DFT results

Crystal & Space group & Functional & Result \\
\hline
Mn5PdPt4 & Pmmm & DFT (r2SCAN) & mean Bader atomic volume of manganese 10.5 Å^3; mean Bader atomic volume of palladium 17.4 Å^3; mean Bader atomic volume of platinum 19.3 Å^3 \\
C$_{18}$H$_{6}$S$_{3}$ & P2$_{1}$, no. 4 & r2SCAN+rVV10 & C–H nearest-neighbor distance 1.08 angstrom; shortest C–C distance 1.39 angstrom; C–S nearest-neighbor distance 1.78 angstrom \\